formula & space group & system & method & remark & result \\
\hline
AlH$_2$F* on Al/Rh-terminated RhAl(110) & - & - & rev-vdW-DF2 & - & minimum bond length from adsorbed-species aluminum to surface rhodium 2.41 Å; d$_{min}$(Al_ads-Al_surf) 2.93 Å; minimum bond length from adsorbed-species hydrogen to surface rhodium 1.65 Å; intra-adsorbate Al–F bond length 1.65 Å; intra-adsorbate Al–H bond length 2.02 Å \\
HfO$_2$:Ba (Pca2₁, 3.12% cation-site substitution, 1.56% of O sites vacant for charge balance) & - & biaxially strained (-1%) (111) film, single Hf$_{31}$BaO$_{63}$ SQS, coherent polarization reversal by exchange of the polar and nonpolar spacer layers & r²SCAN & not checked against measurements & energy difference between the reversed and initial states at fixed dopant positions 34.5 meV per formula unit; P$_{sp}$ (half the switching charge along c) 49.1 μC/cm² \\
pair of neutral Nb and Te atoms in vacuum & - & lowest electronic state identified & scalar-relativistic r2SCAN & - & E$_{HOMO}$ at R = 0.8 Å -3.61 eV; E$_{HOMO}$ at R = 0.9 Å -3.65 eV; E$_{HOMO}$ at R = 1 Å -3.66 eV; E$_{HOMO}$ at R = 1.1 Å -3.68 eV; E$_{HOMO}$ at R = 1.2 Å -3.78 eV; E$_{HOMO}$ at R = 1.3 Å -3.69 eV \\
interstitial O in a W(001)/orthorhombic Hf$_{0.5}$Zr$_{0.5}$O$_2$/W(001) stack & - & interface 1, 2.9 Å on the electrode side, density per area 7.5×10¹³ cm⁻² & LAK & one site in one model; not checked against measurements & defect formation energy at the electrode Fermi level, referenced to O$_2$ molecules 0.00 eV \\
Si$_{42}$C$_{10}$O$_{64}$ model of amorphous silicon oxycarbide containing 9 at.% carbon and no hydrogen & - & one He atom, most stable location in one simulation box, center-to-nearest-atom distance in undisturbed glass: 2.94 Å, shortest contact: He···O 2.94 Å & PBE0-D3(BJ) on r2SCAN+rVV10 geometries & not checked against measurements; the glass is a bond-switching model & E$_{sol}$ (vs. free gas, < 0 if bound) -0.05 eV \\
amorphous multicomponent oxide with In, Ga and Zn cations in a mole ratio of 1:4:1 & - & O atom (neighbours Ga at 1.78 Å (which has 4 O), Ga at 1.79 Å (4 O); 2.95 Å from the defect) at an O vacancy holding one H (charge -1; as H on metal; the missing O was bonded to 3 Ga; nearest metals Ga at 1.5 Å, Ga at 1.6 Å, Ga at 2.1 Å, Ga at 2.7 Å and Ga at 3.4 Å) & r²SCAN & not checked against measurements; a learned potential made the glass; metals trap two of the electrons, and in HSE06 such forms are almost never as stable as charge +1; without the cell's charged background, about 0.2 eV higher per unit of positive charge; with the core hole its sign may differ & O 1s BE shift (initial state only) vs. mean O BE of the defect-free film -0.74 eV; initial-state ΔBE(O 1s) vs. the same atom without the defect -1.25 eV \\
the gas-phase reaction SiH3OCH(CH3)2 → SiH2OCH(CH3)2 + H & - & - & optB88-vdW//PBE0-D3(BJ) & not checked against measurements & reaction enthalpy at 298 K 372.1 kJ/mol \\
gas-phase dissociative electron attachment e⁻ + SiH2MeCl → SiHMeCl + H⁻ & - & - & ωB97M-V//ωB97X-D3(BJ) & not checked against measurements & E$_{th}$ (thermochemical, 0 K) 3.20 eV \\
amorphous InGaZnO4 of low density (5.53 g/cm³) & - & Ga atom (bonded to 4 O at 1.82 to 1.90 Å), defect-free, quenched sample 8 & HSE06 on r2SCAN geometries & such values missed their lab check; a learned potential made the glass & nuclear quadrupole coupling constant C_Q of ⁷¹Ga 21.4 MHz \\
zinc-blende AlAs & F$\bar{4}$3m, no. 216 & Sn on the Al site (Sn$_\text{Al}$), using elemental reference phases for the atomic chemical potentials & rev-vdW-DF2 with HSE06 band edges & not checked against measurements & formation energy with the Fermi level at midgap 1.23 eV; favored charge state for the Fermi level at the gap center 1 e \\
HfCl4 adsorbed on dried amorphous SiO2, with strained, exposed Si and 1.4 free OH per nm² & - & coverage 0.69 per nm², intact & r2SCAN+rVV10 & one small patch, and a learned potential made the glass; the surface is metastable, as it has a lower form; at best metastable, as a reacted form is lower in r2SCAN+rVV10 & min. d(Hf–O), adsorbate Hf to surface O 2.29 Å; d$_{min}$(H···Cl) for O-H···Cl hydrogen bonds donated by the surface 2.40 Å; largest Hf-Cl bond length change upon adsorption 0.060 Å \\
the reaction CH2CN* + O* → CHCN* + OH* on W(110) & - & - & harmonic transition-state theory on rev-vdW-DF2 & this method missed its lab check on barriers & log10 of the site-normalized forward rate constant in s⁻¹ at unit coverages, 200 °C -4.0; log10 of the site-normalized forward rate constant in s⁻¹ at unit coverages, 300 °C -1.1; log10 of the site-normalized forward rate constant in s⁻¹ at unit coverages, 400 °C 1.0; log10 of the site-normalized backward rate constant in s⁻¹ at unit coverages, 300 °C 7.7 \\
pair of neutral Ti and Nb atoms in vacuum & - & lowest electronic state identified & scalar-relativistic r2SCAN & - & E$_{HOMO}$ at R = 2 Å -3.73 eV \\
zinc blende Al0.75Sc0.25N with Y on 8.33% of the cation sites & - & stress-free, one quasi-random Al32Sc12Y4N48 cell & r2SCAN+rVV10 & not checked against measurements & unit-cell parameter a 4.561 Å \\
CH$_4$ adsorbed on the bare (0001) facet of Ru & - & undissociated, 0.99 molecules/nm² & rev-vdW-DF2 & the same calculation in r2SCAN+rVV10 missed its lab check & electronic adsorption energy ΔE$_{ads}$, exothermic negative -0.12 eV \\
gas-phase ion-pair formation e⁻ + AlCl2(NHtBu) → AlCl2⁻ + NHtBu⁺ (rearranged) + e⁻ & - & - & ωB97M-V//ωB97X-D3(BJ) & not checked against measurements & E$_{th}$ (thermochemical, 0 K) 6.85 eV \\
β-Si$_3$N$_4$ & P6$_3$/m, no. 176 & Ge on the Si site (Ge$_\text{Si}$), lowest-energy configuration for each charge state & HSE06 & not checked against measurements & min eig(P$_{ij}$), elastic dipole tensor, q = -2, E$_F$ − E$_{VBM}$ = 0 (positive for expansion) 4.7 eV; median eigenvalue of P$_{ij}$ for q = -2 and E$_F$ = E$_v$ (positive = lattice expansion) 5.4 eV; maximum eigenvalue of the elastic dipole tensor P$_{ij}$ for q = -2 and E$_F$ = E$_{VBM}$ (positive = expansive) 20.8 eV \\
near-interfacial V_O in an amorphous ZrO$_2$/Al$_2$O$_3$ bilayer, both layers amorphous & - & interface 1, depth 4.2 Å into a-ZrO$_2$, 3 zirconium neighbors & r²SCAN & one site in one model; the same calculation in HSE06 missed its lab check & Hubbard U of the defect level, U_eff, with q = 0 as the middle charge state 0.30 eV \\
Sb_5 on single-layer MoS$_2$ & - & no reaction with the surface & r2SCAN+rVV10 & this method missed its lab check & energy of the heaped or upright form less the flat-lying form -0.91 eV \\
the gas-phase reaction HfI4 + Si(NH2)3 → HfI3 + SiI(NH2)3 & - & second reactant: a molecular model of a K centre, which is a threefold Si with an unpaired electron; surface modeled: silicon nitride & ωB97X-D3(BJ) & the pair has a much lower bound form, so the molecule may stay on the site instead & change in entropy from reactants to products at 298 K and 1 bar 11.9 J/(mol K); reaction zero-point energy change ΔE$_{ZPE}$ 5.0 kJ/mol \\
Ti(CH$_3$NCH$_2$)(a) → Ti(a) + CH$_3$NCH$_2$(a) on the TiN(100) surface terminated by both N and Ti & - & - & harmonic transition-state theory on rev-vdW-DF2 & this method missed its lab check on barriers & log10 of the forward rate coefficient in s⁻¹ at 200 °C -7.9; log10 of the forward rate coefficient in s⁻¹ at 300 °C -4.3; log10 of the forward rate coefficient in s⁻¹ at 400 °C -1.8; log10 of the site-normalized backward rate constant in s⁻¹ at unit coverages, 300 °C 9.3 \\
ZrO$_2$:Al (Pca2₁, 6.25% cation-site substitution, 1.56% of O sites vacant for charge balance) & - & 0 GPa, Zr$_{30}$Al$_2$O$_{63}$ quasirandom supercell, single configuration & r2SCAN+rVV10 & not checked against measurements & average ion-clamped dielectric constant ε$_∞$ 4.94 \\
the aqueous cleavage of the Ge-Si bond of GeH2(OH)-SiH3 (a cluster model of SiGe) by OH⁻ & - & 3 further explicit waters, etchant at 1 mol/L, associative path & LC-ωPBE-D3(BJ)/SMD//B3LYP-D4 & this method missed its lab check & complexation free energy at 25 °C (reactant complex minus separated reactants) 18.9 kJ/mol; ΔG at 25 °C from the separated reactants to the first transition state (Ge–O bond formation with hydrogen transfer) 43.9 kJ/mol; Gibbs free energy at 25 °C of adduct intermediate Int1 referenced to the infinitely separated reactants 39.4 kJ/mol; Gibbs energy at 25 °C of the second transition state, where the germanium–silicon bond breaks, referenced to infinitely separated reactants 105.4 kJ/mol; Gibbs free energy of the second intermediate (bond cleaved, new group on the central atom) relative to the separated reactants at 25 °C 89.3 kJ/mol; ΔG‡ for H transfer via TS3 measured from the separated reactants at 25 °C 97.1 kJ/mol \\
bare Si(111), with adatoms and rest atoms (2×2) & - & surface Si atom (bonded to 4 Si; 1.3 Å below the surface's top heavy atom; one of 9 alike) & HSE06 ΔSCF on r2SCAN+rVV10 geometries & the real surface's full reconstruction is left out & binding energy E$_b$ of the silicon 2p3/2 level with respect to the vacuum level on a scale anchored to one measured peak 104.23 eV; Si 2p3/2 BE shift from the substrate signal 0.12 eV \\
C6H6 adsorbed on Rh(211) & - & - & rev-vdW-DF2 & - & adsorption-induced change in zero-point energy -0.01 eV; q$_{Bader}$(ads) -0.12 e; work-function difference between the surface with and without the adsorbate, one adsorbate per 1.07 nm² -0.78 eV; wavenumber of the stiffest harmonic adsorbate mode 3082 cm⁻¹ \\
the bcc W(110) / 3 atomic planes of N-terminated rock-salt TiN(111) / fcc Cu(111) junction & - & listed from the bottom up, matched at 10:9:12 surface cells, strained by up to 2.2%, each crystal's close-packed rows turned from the last one's by 0° then 29° & r²SCAN & an idealized interface & interlayer separation, lower tungsten to TiN 1.28 Å; shortest W–N interatomic distance at the lower W/TiN interface 2.06 Å; shortest W–Ti interatomic distance at the lower W/TiN interface 2.95 Å \\
amorphous In-Ga-Zn oxide (In:Ga:Zn = 1:1:4) & - & O atom (neighbours Zn at 1.91 Å (which has 3 O), Zn at 1.96 Å (4 O), Zn at 1.98 Å (4 O), Zn at 2.02 Å (4 O); 2.9 Å from the defect) at an O vacancy (charge +2; the missing O was bonded to 1 In, 1 Ga and 1 Zn; nearest metals In at 2.2 Å, Zn at 2.3 Å, Ga at 2.8 Å, Zn at 3.1 Å and Zn at 3.4 Å) & LAK ΔSCF on r2SCAN geometries & not checked against measurements; a learned potential made the glass; without the cell's charged background, about 0.2 eV higher per unit of positive charge & ΔBE(O 1s) relative to the O mean in the defect-free film 0.88 eV \\
Al substituting for Ni at the Σ5 (310)[001] symmetric tilt grain boundary in fluorite NiSi$_2$ & - & replacing the most tightly squeezed nickel atom, one solute atom for every 0.92 nm² & r²SCAN & not checked against measurements & solute binding energy relative to a substitutional site in bulk NiSi$_2$, negative if bound -0.04 eV \\
amorphous InZnO_x (In/Zn = 2/1) & - & Zn atom (neighbours O at 1.91, 1.91 and 1.93 Å; H at 1.66 Å; nearest metal In at 2.87 Å; 1.66 Å from the defect) at interstitial H (charge -1; as H on metal; nearest metals Zn at 1.7 Å, In at 2.0 Å, Zn at 2.7 Å, In at 2.8 Å and In at 3.2 Å) & r²SCAN & such values missed their lab check; a learned potential made the glass; usually not the lowest form at this charge & ⁶⁷Zn quadrupole coupling constant (C_Q) 16.5 MHz; electric-field-gradient (EFG) asymmetry η 0.54 \\
otherwise bare β2(2×4)-reconstructed GaAs(001) surface & - & reaction H2(g) + CH3* → H* + CH4(g) (exchange with a surface group; the molecule's H atom bonds to the surface group's C atom, and the rest of the molecule stays on the surface) at a surface Ga atom at the trench's edge, co-adsorbed H on an adjacent As, slab supercell with 2.55 nm² surface area per side & transition-state theory on HSE06-D3(BJ)//r2SCAN+rVV10 & not checked against measurements & log10 of the reaction rate per free site in s⁻¹ from the gas at 1 Torr and 400 °C -12.4; log10 of the reaction rate per free site in s⁻¹ from the gas at 1 Torr and 550 °C -9.4; log10 of the reaction rate per free site in s⁻¹ from the gas at 1 Torr and 700 °C -7.4 \\
gaseous Ru(PH3)⁺ & - & quartet, cation of: (phosphine)ruthenium & ωB97X-D3(BJ) & - & d(Ru–P) 2.310 Å \\
baddeleyite-type HfO$_2$ & - & N–Si defect pair (N$_\text{O}$–Si$_\text{Hf}$), charge 0, spin 1/2, on the O site with 4 Hf at a mean 2.20 Å, about C1 symmetry, nucleus: O with 1 Si at 1.65 Å and 2 Hf at 2.07 to 2.16 Å, 2.65 Å from the atom with the most spin & DD-PBE0 on HSE06 geometries & this charge is never the stable one & Fermi contact hyperfine coupling a$_{iso}$ of ¹⁷O -5.68 MHz; uniaxial hyperfine constant b of the oxygen-17 nucleus (A∥ = a + 2b) -3.32 MHz; ¹⁷O quadrupole coupling constant -2.59 MHz; net spin within the atom's Voronoi cell 0.018 electrons \\